{"formula": "CoRh2ScC", "sg": "P4/mmm", "xc": "hybrid DFT (HSE06)", "DOS near EF (about ±0.4 eV) [states/eV per atom]": 0.163}
{"formula": "PuIr2", "sg": "Fd-3m", "case": "neutral Ir-on-Pu antisite, 24-atom cell, Pu-rich", "xc": "PET-OMat-S (machine-learned potential)", "E_f [eV]": 4.91}
{"formula": "Rh7V3", "case": "(100) surface slab, ~13 Å slab cut parallel to {110} of the cubic parent structure, with Pt occupying the outermost Rh sites", "xc": "hybrid DFT (HSE06)", "DOS near EF (about ±0.2 eV) [states/eV per atom]": 0.509}
{"formula": "AlPt5 (010)", "sg": "Cmmm", "case": "5.8 Å thick", "xc": "PET-MAD-S 1.6 (machine-learned potential)", "surface formation energy [J/m2]": 1.84}
{"formula": "SnAgLa3S7", "sg": "P63", "case": "P(S) center (site 2 of 3), substituted fraction x = 1/14", "xc": "hybrid DFT (HSE06)", "calculated max. energy gap near EF [eV]": 1.190, "calculated electronic gap between occupied and empty levels [eV]": 1.190, "net magnetic moment of the simulation cell (spin only) [μB]": 1, "largest single-site spin moment (m_max) [μB]": 0.454}
{"formula": "Al2BAs3 (100)", "sg": "I-4m2", "case": "7.5 Å thick", "xc": "SCAN+rVV10", "valence band maximum below the vacuum level [eV]": 5.02}
{"formula": "Mn2NiO8", "sg": "P-3", "case": "sheet, 2 layers", "xc": "rVV10", "largest single-site spin moment (m_max) [μB]": 1.297}
{"formula": "Sc2Rh5CuB2", "sg": "P4/mbm", "case": "Ga substituting for B, 1 in 8", "xc": "hybrid DFT (HSE06)", "DOS near EF (about ±0.4 eV) [states/eV per atom]": 0.355}
{"formula": "tetragonal Au2AgAlTe4", "sg": "I-42m, #121", "case": "neutral gold-on-tellurium antisite, vs. pure elements, 32 atoms/cell", "xc": "r2SCAN+D4+SOC", "remark": "doubtful: it includes the strain energy of another functional's geometry", "E_f [eV]": 1.49}
{"formula": "AlRbCs2Cl6", "sg": "Fm-3m", "case": "neutral Cl(i) center, 30-site supercell", "xc": "DFT (PBEsol)", "net magnetic moment of the simulation cell (spin only) [μB]": 1, "largest single-site spin moment (m_max) [μB]": 0.485}
{"formula": "NbRbI6", "sg": "R-3", "xc": "DFT (PBEsol)", "elastic constant C44 [GPa]": 7.91, "highest zone-center phonon frequency of the computed cell [cm-1]": 162.9, "Poisson's ratio (Hill)": 0.335, "aggregate compressional wave velocity VP [km s⁻¹]": 1.825, "transverse elastic wave velocity in the polycrystal [km s⁻¹]": 0.909, "Debye temperature from elastic constants [K]": 89.73}
{"formula": "K2BeO2", "sg": "P21/c", "case": "N substituting for O (next to 1 Be), 1 in 16", "xc": "DFT (PBEsol)", "net magnetic moment of the simulation cell (spin only) [μB]": 1, "largest single-site spin moment (m_max) [μB]": 0.528}
{"formula": "Ni5Fe2 (100)", "sg": "C2/m", "case": "10.0 Å thick", "xc": "DFT (PBEsol)", "surface formation energy [J/m2]": 2.64}
{"formula": "HfTa4C5", "sg": "I4/m", "xc": "r2SCAN+D3(BJ)+SOC", "DOS near EF (about ±0.4 eV) [states/eV per atom]": 0.278}
{"formula": "Mg3TiTa3N8", "sg": "R-3m", "case": "neutral Ta vacancy, 30-atom cell, from the pure elements", "xc": "DFT (PBEsol)", "E_f [eV]": 8.83}
{"formula": "Y6Si2SbTe3", "sg": "P-1", "case": "neutral Si vacancy, 36-atom cell, from the pure elements", "xc": "DFT (r2SCAN)", "E_f [eV]": 2.75}
{"formula": "Cu4Ni5Co", "sg": "P4/mmm", "xc": "DFT (PBEsol)", "DOS near EF (about ±0.4 eV) [states/eV per atom]": 1.283, "near-EF spin polarization [%]": -21.12, "largest single-site spin moment (m_max) [μB]": 1.703}
{"formula": "ordered HfSe1.5Te0.5", "sg": "P3m1", "case": "Sb(Te) center (site 1 of 2), substituted fraction x = 1/8", "xc": "rVV10", "DOS near EF (about ±0.4 eV) [states/eV per atom]": 0.206}
{"formula": "BiInMg2 (001)", "sg": "Pmmn", "case": "10.5 Å thick", "xc": "DFT (PBEsol)", "remark": "doubtful", "DOS near EF (about ±0.2 eV) [states/eV per atom]": 0.428}
{"formula": "Al2AuZr2 (100)", "sg": "P4/mbm", "case": "13.1 Å thick", "xc": "DFT (PBEsol)", "calculated Eg [eV]": 0.00}
{"formula": "beta-molybdenum diboride", "sg": "R-3m", "case": "Br(B) center (site 1 of 2), substituted fraction x = 1/16", "xc": "HSEsol", "DOS near EF (about ±0.4 eV) [states/eV per atom]": 0.193}
{"formula": "Hf2Co2Pt2ZnAl", "sg": "P-4m2", "case": "neutral Co vacancy, 32-atom cell, from the pure elements", "xc": "SevenNet-0 (machine-learned potential)", "E_f [eV]": 0.23}
{"formula": "NiPdCo2 (100)", "sg": "I-4m2", "case": "5.4 Å thick", "xc": "hybrid DFT (HSE06)", "remark": "doubtful: it includes the strain energy of another functional's geometry", "surface formation energy [J/m2]": 1.40}
{"formula": "RhGdSi (110)", "sg": "Pnma", "case": "7.3 Å thick", "xc": "hybrid DFT (HSE06)", "remark": "doubtful: it includes the strain energy of another functional's geometry", "surface formation energy [J/m2]": 1.78}
{"formula": "ZrLa2CaO6 (010)", "sg": "P21/c", "case": "9.0 Å thick", "xc": "DFT (PBEsol)", "surface formation energy [J/m2]": 1.02}
{"formula": "BaSbH", "sg": "P1", "xc": "SOGGA11-X", "calculated max. energy gap near EF [eV]": 2.466, "calculated electronic gap between occupied and empty levels [eV]": 2.466}
{"formula": "Ga4ZrSc", "sg": "Imm2", "xc": "DFT (r2SCAN)", "calculated Eg [eV]": 0.00}
{"formula": "Rb2TcCl2I4", "sg": "C2/m", "case": "(110) surface, 12.2 Å film", "xc": "DFT (r2SCAN)", "surface formation energy [J/m2]": 0.07}
{"formula": "Ni4PtCo2Mn", "sg": "P-4m2", "xc": "DFT (r2SCAN)", "net magnetization [Bohr magnetons per atom]": 1.30}
{"formula": "GaAu2Mn (110)", "sg": "Fm-3m", "case": "4.5 Å thick", "xc": "DFT (PBEsol)", "remark": "doubtful", "near-EF spin polarization [%]": -7.98}
{"formula": "ThCd2", "sg": "P6/mmm", "case": "(11-20) surface, 10.0 Å film", "xc": "DFT (PBEsol)", "WF [eV]": 3.94}
{"formula": "NiCo5Rh (11-20)", "sg": "R3m", "case": "5.0 Å thick", "xc": "DFT (PBEsol)", "DOS near EF (about ±0.2 eV) [states/eV per atom]": 1.225, "near-EF spin polarization [%]": -60.37, "largest single-site spin moment (m_max) [μB]": 1.985}